{"formula": "reduced-density amorphous InGaZnO4 (ρ = 5.24 g cm⁻³)", "case": "O atom (bonded to 3 Ga at 1.84 to 1.93 Å), undefected host, quenched structure no. 3", "xc": "HSE06 on r2SCAN geometries", "remark": "such values missed their lab check; a learned potential made the glass", "¹⁷O quadrupolar coupling constant C_Q [MHz]": 6.05}